## Na3AlF6 (I4/mmm), at 15 GPa
TPSS results
computed minimum direct energy gap: 6.303 eV

## GeCl4 (C2/c, #15)
HSE06+D3 results
computed minimum direct energy gap: 5.888 eV

## BaCu2O2 (I4_1/amd, #141), lattice parameters set to SrCu2O2 values
HSE06 hybrid DFT results
computed minimum direct energy gap: 2.588 eV

## KVCl6 (F-43m, #216), under uniaxial strain of +2% in the [111] direction
HSE06 hybrid DFT results
computed minimum direct energy gap: 2.014 eV
energy difference ΔE with respect to the unstrained lattice: 0.190 meV atom⁻¹
uniaxial stress σ (positive in tension): 0.140 GPa

## CsSnH (P2_1/m, #11)
GGA-PBEsol results
computed minimum direct energy gap: 0.810 eV

## C3H9ClSi (P21/m), at 1.5 GPa
rVV10 results
computed minimum direct energy gap: 5.915 eV

## Sr3Ga2As4 (C2/c, #15), (100) biaxial strain, ε∥ = +1.6%, ε⊥ = 0
HSE06 hybrid DFT results
computed minimum direct energy gap: 1.394 eV
energy difference ΔE with respect to the unstrained lattice: 4.268 meV atom⁻¹
half-trace of the in-plane stress tensor (compression negative): 1.696 GPa

## InGa4PAs4 (R3m, #160)
GW (G0W0@r2SCAN) results
computed minimum direct energy gap: 1.058 eV